monoclinic ordered Cd0.6Zn0.4Se (Cm)
functional: PET-MAD-S 1.6 (machine-learned potential)
formation energy: -0.80 eV atom⁻¹

tetragonal tantalum niobium tungsten carbide Ta2NbWC4 (P4mm)
functional: PET-OMAD-S (machine-learned potential)
formation energy: -0.45 eV atom⁻¹

orthorhombic Ca2GeS4 (Fddd)
functional: hybrid DFT (HSE06)
formation energy: -1.46 eV atom⁻¹

LiMgPtSb (F-43m)
functional: rMS-RPBEl
remark: doubtful: it includes the strain energy of another functional's geometry
formation energy: -0.64 eV atom⁻¹

hexagonal hafnium silicide Hf5Si4 (P6_3/mcm)
functional: r2SCAN+SOC
formation energy: -0.76 eV atom⁻¹

monoclinic tantalum sulfide Ta2S3 (P2_1/m)
functional: DFT (PBEsol)
formation energy: -1.12 eV atom⁻¹

monoclinic CdAl4As2P2S (Pm)
functional: PET-OMAD-S (machine-learned potential)
formation energy: -0.53 eV atom⁻¹

orthorhombic Ge3C (Imm2)
functional: AM05
remark: doubtful: it includes the strain energy of another functional's geometry
formation energy: 0.46 eV atom⁻¹

monoclinic La-Al-Tl-Sn compound La3AlTl3Sn2 (Cm)
functional: optB88-vdW
remark: doubtful: it includes the strain energy of another functional's geometry
formation energy: -0.45 eV atom⁻¹

hexagonal lanthanum carbide LaC8 (P6/mmm)
functional: TM
remark: doubtful: it includes the strain energy of another functional's geometry
formation energy: -0.10 eV atom⁻¹

monoclinic Ge2Si (P2_1)
functional: DFT (r2SCAN)
formation energy: 0.20 eV atom⁻¹

tetragonal dysprosium nickel antimonide DyNiSb2 (P4/nmm)
functional: MS-PBEl
remark: doubtful: it includes the strain energy of another functional's geometry
formation energy: -0.76 eV atom⁻¹

tetragonal PbSn4STe4 (I4/mmm)
functional: rev-vdW-DF2
formation energy: -0.36 eV atom⁻¹

monoclinic MnSn4Te2Se3 (Cm)
functional: MACE-MPA-0 (machine-learned potential)
formation energy: -0.34 eV atom⁻¹

tetragonal hafnium selenide Hf3Se2 (I4/mmm), nanosheet, 1 monolayer
functional: optB88-vdW
formation energy: -0.89 eV atom⁻¹

tetragonal niobium cobalt arsenide Nb4CoAs (P4/mcc)
functional: DFT (PBEsol)
formation energy: -0.34 eV atom⁻¹

YRhIn (P-62m)
functional: DFT (r2SCAN)
formation energy: -0.85 eV atom⁻¹

triclinic titanium tantalum molybdenum carbide Ti2TaMoC3 (P-1)
functional: MS-PBEl
remark: doubtful: it includes the strain energy of another functional's geometry
formation energy: -0.62 eV atom⁻¹

orthorhombic Ba4Mg4As3PO2 (Amm2)
functional: DFT (PBEsol)
formation energy: -1.46 eV atom⁻¹

V2MoGe2 (P4/mbm)
functional: DFT (r2SCAN)
formation energy: -0.17 eV atom⁻¹

triclinic Ag-Cu compound Ag8Cu (P-1)
functional: hybrid DFT (HSE06)
remark: doubtful: it includes the strain energy of another functional's geometry
formation energy: 0.03 eV atom⁻¹

HfZr5Ru4 (P4/mmm)
functional: PET-OMAD-S (machine-learned potential)
formation energy: -0.50 eV atom⁻¹

AgHg2GaSe3S (Cm)
functional: DFT (LDA)
remark: doubtful: it includes the strain energy of another functional's geometry
formation energy: -0.32 eV atom⁻¹

trigonal Ba2NH (P-3m1)
functional: PET-OMAD-S (machine-learned potential)
formation energy: -0.58 eV atom⁻¹

Ag4Hg2Sn2Se3STe4 (Cm)
functional: DFT (PBEsol)
formation energy: -0.14 eV atom⁻¹

WAs4 (C2/c)
functional: hybrid DFT (HSE06)
remark: doubtful: it includes the strain energy of another functional's geometry
formation energy: 0.03 eV atom⁻¹

tetragonal nickel tantalum oxide NiTaO4 (I4_1md)
functional: DFT (r2SCAN)
formation energy: -2.19 eV atom⁻¹

monoclinic HfZrS2Se2 (Cm), nanosheet, 1 monolayer
functional: vdW-DF3-opt2
remark: doubtful: it includes the strain energy of another functional's geometry
formation energy: -1.47 eV atom⁻¹

monoclinic Rh-Co-Pt compound Rh6CoPt2 (C2/m)
functional: MACE-MPA-0 (machine-learned potential)
formation energy: -0.01 eV atom⁻¹

rhombohedral barium titanium hydride BaTiH4 (R-3m)
functional: PET-OMat-S (machine-learned potential)
formation energy: -0.22 eV atom⁻¹

trigonal barium yttrium hafnium oxide Ba3YHf2O9 (P-3m1)
functional: MACE-MPA-0 (machine-learned potential)
formation energy: -3.32 eV atom⁻¹

monoclinic InGa5Te3Se3 (Cm), nanosheet, 1 monolayer
functional: r2SCAN+D3(BJ)+SOC
remark: doubtful: it includes the strain energy of another functional's geometry
formation energy: -0.45 eV atom⁻¹